1. Si-I, Te_Si-Cl_i complex, defect charge +1, near-Cs geometry, strictly C1: RPBE at r2SCAN's lattice (remark: may depend on the cell's size and k-points) bond length Cl-Si (at the defect) 2.098 Å
2. pristine ruthenium (0001) substrate, Cl atom (bonded to Si, and to Ru of the surface; one of 3 alike) of intact adsorbed SiCl4, areal coverage of 0.99 per square nanometer: r2SCAN+rVV10 (remark: at best metastable, as a reacted form is lower) bond length Cl-Si 2.04 Å, bond length Cl-Ru (to the surface) 2.65 Å, height above the adsorbate-free surface's top heavy atom 2.7 Å